{"compound": "substrate-free HfO2 film 8 cation layers thick, cut parallel to the (112) plane of the tetragonal P42/nmc crystal", "system": "indexed on a 3.6 × 3.6 × 5.2 Å cell, with 1 × (3 O replaced by 2 N) on each face per 36 Å² cell", "method": "PBEsol on r²SCAN+rVV10 geometries", "remark": "not checked against measurements; it may have no barrier to the lower form; only metastable", "γ_surf (mean of both faces, relative to the crystal and free NH3 and H2O at 0 K) [J m⁻²]": 3.38}
{"compound": "vacuum-separated Hf0.5Zr0.5O2 (100) slab containing 6 cation planes and constructed from the non-centrosymmetric orthorhombic structure (space group Pca2_1)", "system": "polar axis c, Hf and Zr in alternate planes, with 2 H2O taken up on each face per 26 Å² cell", "method": "r²SCAN on r²SCAN+rVV10 geometries", "remark": "the same calculation in r2SCAN+rVV10 missed its lab check", "γ_surf (mean of both faces, relative to the crystal and free H2O at 0 K) [J m⁻²]": -0.12}
{"compound": "c-CeO2(100) (fluorite, Fm-3m, free-standing slab, 6 cation layers)", "system": "with 1 × (O replaced by NH) on each face per 29 Å² cell", "method": "r²SCAN on r²SCAN+rVV10 geometries", "remark": "not checked against measurements", "γ_surf (mean of both faces, relative to the crystal and free NH3 and H2O at 0 K) [J m⁻²]": 2.35, "energy relative to the bulk cubic (fluorite, Fm-3m) phase and free NH3 and H2O at 0 K [meV per cation]": 718.6, "E(products) − E(reactants) per O replaced by NH when the bare slab reacts with NH3 and liberates H2O [eV]": 1.235}
{"compound": "a free-standing (001) film of 6 cation layers cut from tetragonal (P42/nmc) ZrO2", "system": "indexed on a 3.6 × 3.6 × 5.2 Å cell, 2×1 cell, bare", "method": "r²SCAN on r²SCAN+rVV10 geometries", "remark": "not checked against measurements; it may have no barrier to the lower form; only metastable", "γ_surf (mean of both faces) [J m⁻²]": 1.38, "relative energy ΔE referenced to monoclinic P21/c bulk [meV per cation]": 451.6, "absolute electrostatic potential energy difference between the vacuum regions on either side of the slab [eV]": 0.00}
{"compound": "a free-standing (100) film of 6 cation layers cut from rutile (P42/mnm) TiO2", "system": "2×2 cell, with 1 × (3 O replaced by 2 N) on each face per 54 Å² cell", "method": "PBEsol on r²SCAN+rVV10 geometries", "remark": "not checked against measurements", "γ_surf (mean of both faces, relative to the crystal and free NH3 and H2O at 0 K) [J m⁻²]": 2.12, "reaction energy ΔE of the bare slab with NH3, giving off H2O, per 3 O removed and 2 N incorporated (ΔE < 0 favourable) [eV]": 4.406, "absolute electrostatic potential energy difference between the vacuum regions on either side of the slab [eV]": 0.05}